Simulation summary

Task: estimate the r2SCAN meta-GGA result for a H<sub>i</sub>-N<sub>i</sub> pair in 4H-silicon carbide in No. 186 (4H, q = +1, Cs symmetry).
Answer: hydrogen–carbon bond distance in the defect center 1.091 Å, nitrogen–carbon bond distance in the defect center 1.353 Å and total spin magnetic moment 1 μB

Q: What does RPBE at r2SCAN's lattice give for a Mg<sub>C</sub>-H<sub>i</sub> pair in diamond (carbon) (q = +1, point group Cs, approximately C_3v)?
A: The hydrogen–carbon bond distance in the defect center is 1.018 Å.